DFT results

With r2SCAN, we obtain for NiPt5Cu4Ga2 (C2/m) a volume per atom of 13.4 Å3/atom.

Calculations on Ti2WRu (Fm-3m) with HSE06 yield a bulk modulus B_0 of 223 GPa.

With LDA, we obtain for CaMgSn2O6 (R3) an electron effective mass of 0.32 m_e.

With LDA, we obtain for Ru (Im-3m) a mean density of states in a window of roughly ±0.2 eV centred on E_F of 1.874 states/eV per atom, a ⟨v_F⟩ of 3.797 10⁵ m/s and a total energy relative to the hexagonal close-packed (A3) phase of 686.8 meV atom⁻¹.